First-principles data

At the r2SCAN level, La₃Au₄In₇ [C2/m] shows a shear modulus of 35 GPa and a Young's modulus of elasticity of 92 GPa.
At the r2SCAN level, YCuTeSe [P2₁/c] shows a high-frequency dielectric constant ε∞ (r2SCAN) of 11.68.
According to r2SCAN+rVV10, the Cd₃ZnSe₄ (331) surface [P-43m] has a surface formation energy of 0.61 J/m2.
At the r2SCAN level, the Ca₁₂Ag₅In (100) surface [Immm] shows a surface formation energy of 0.59 J/m2.